Computed values

rhombohedral CdHg₂Cu₂Te₅ in R3m; r2SCAN+SOC; density of states within about 0.2 eV of the Fermi energy: 0.484 states/eV per atom
Cu2GeS2Se in Imm2; LDA; density of states within about 0.2 eV of the Fermi energy: 0.053 states/eV per atom
orthorhombic La₂Co₄Ge₃As in Amm2, at the lattice parameters of La₂Co₄Sb₃As; HSE06 (remark: doubtful: it relaxed to a cell whose proportions differ from the given one's by over 8%); density of states within about 0.2 eV of the Fermi energy: 0.235 states/eV per atom; DOS spin polarization near EF: 2.27 %; highest spin moment of any atom: 1.970 Bohr magnetons
orthorhombic W₂Mo₄RuIr in Pmmm; HSE06; density of states within about 0.2 eV of the Fermi energy: 0.814 states/eV per atom
tetragonal Cr₂Mn₃Al in P4/mmm, under an applied pressure of 10 GPa; rSCAN; density of states within about 0.2 eV of the Fermi energy: 0.508 states/eV per atom
cubic MoSi in P2₁3; MGGAC; density of states within about 0.2 eV of the Fermi energy: 0.615 states/eV per atom
RhPdZnAl in P4mm, at 12 GPa; N12; density of states within about 0.2 eV of the Fermi energy: 0.312 states/eV per atom; mean carrier speed at the Fermi energy: 5.915 10⁵ m/s
Hf4PdGa in I422; HSE06; density of states within about 0.2 eV of the Fermi energy: 0.673 states/eV per atom
beta1-Cu₃Al in Fm-3m, biaxial ε∥ = -1%, (111) plane; HSE06; density of states within about 0.2 eV of the Fermi energy: 0.220 states/eV per atom; mean carrier speed at the Fermi energy: 14.32 10⁵ m/s; energy relative to the unstrained structure: 1.948 meV/atom; average in-plane normal stress (+ tensile, − compressive): -2.826 GPa
Y3SbTe2 in Immm; HSEsol; density of states within about 0.2 eV of the Fermi energy: 0.388 states/eV per atom
Ti6PtGa in Pm-3; MS-B86bl; density of states within about 0.2 eV of the Fermi energy: 1.213 states/eV per atom
orthorhombic HfGa₅ in Cmmm, at the lattice parameters of HfAl₅; PBEsol; density of states within about 0.2 eV of the Fermi energy: 0.458 states/eV per atom
trigonal BaIrSiO₆ in P312, -2% uniaxial deformation along [11-20]; optB86b-vdW; density of states within about 0.2 eV of the Fermi energy: 0.649 states/eV per atom; DOS spin polarization near EF: 28.26 %; highest spin moment of any atom: 0.767 Bohr magnetons
tetragonal Cu₄As in I4/m, +2.4% uniaxial deformation along [110]; PBEsol; density of states within about 0.2 eV of the Fermi energy: 0.303 states/eV per atom; energy relative to the unstrained structure: 2.122 meV/atom; uniaxial stress (tension positive): 2.179 GPa
L12 Pt3In in Pm-3m; r2SCAN+D3(BJ); density of states within about 0.2 eV of the Fermi energy: 0.703 states/eV per atom; mean carrier speed at the Fermi energy: 4.267 10⁵ m/s
trigonal Pd₂In₃ in P-3m1, +2.4% strain along [0001], no Poisson relaxation; r2SCAN+SOC; density of states within about 0.2 eV of the Fermi energy: 0.279 states/eV per atom; uniaxial stress (tension positive): 4.020 GPa